Computed values

[RPBE on rescaled r2SCAN geometries] Al3Ir [P63/mmc], free-standing 1.93 nm thick (0001) film, 15 atomic layers, both faces Al-terminated and cut 1.32 Å above the next Al/Ir layer: largest atomic magnetic moment = 0.13 μB, lowest atomic magnetic moment (negative if opposed to the largest) = 0.00 μB, net sum of the atomic magnetic moments (per 20-atom cell) = 0.50 μB
[r²SCAN] VSi2 [P6_222], freestanding 0.41-nm-thick (10-11)-oriented thin film, 9-layer slab, Si-terminated on both sides, outermost Si–Si interlayer spacing 0.60 Å before relaxation (remark: magnetic here, unlike the bulk, perhaps spuriously): largest atomic magnetic moment = 1.36 μB, lowest atomic magnetic moment (negative if opposed to the largest) = -0.03 μB, net sum of the atomic magnetic moments (per 11-atom cell) = 1.66 μB